First-principles data

scheelite-type barium tungstate in I4$_{1}$/a, ion: H, by: interstitial, directions: 1 by a learned potential (on structures that it relaxed and DFT didn't) → ML-potential diffusion barrier for interstitial hydrogen along the most favourable path 0.27 eV